Computed values

* (100) D023 HfAl$_{3}$ surface (I4/mmm, tetragonal), 5.9 Å thin film: DFT-LDA work function Φ 4.5 eV
* (10$\bar{1}$0) hexagonal close-packed Pb surface, 12.0 Å thin film: DFT-LDA work function Φ 3.8 eV [expt.: Pb (Fm-3m): work function = 4 eV (value at 0 K)]
* (0001) 4H hexagonal Ag surface, 4.7 Å thin film: RPBE work function Φ 4.2 eV [expt.: Ag (Fm-3m): work function = 4.26 eV (pure bulk)]
* CdI2-type PtSe$_{2}$, atomically thin sheet, 3 ML: GGA-PBE work function Φ 4.7 eV
* (11$\bar{2}$0) WC-type MoC surface, 8.7 Å thin film: DFT-LDA work function Φ 4.6 eV [expt.: MoC (phase not stated): work function = 3.8 eV]
* (010) marcasite-type NiSb$_{2}$ surface, 12.7 Å thin film: GGA-PBE work function Φ 4.5 eV
* (100) IrPdGe surface (P4/nmm, tetragonal), 3.8 Å thin film: RPBE work function Φ 4.7 eV
* MoReS2Se2 (Cm), sheet, 2 layers: DFT-LDA (remark: doubtful) work function Φ 4.8 eV
* Sn6Ge3PbSi2 (C2), (100) surface, 6.6 Å film: RPBE work function Φ 4.4 eV
* TiAl$_{2}$, (010)-oriented slab, about 12 Å thick, with silicon in place of the outermost aluminum: GGA-PBE work function Φ 3.9 eV
* alpha-NiS (P63/mmc), (11-20) surface, 8.5 Å film: GGA-PBEsol work function Φ 5.1 eV
* (010) TaNbW$_{2}$O$_{8}$ surface (Cmm2, orthorhombic), 10.5 Å thin film: GGA-PBE work function Φ 4.4 eV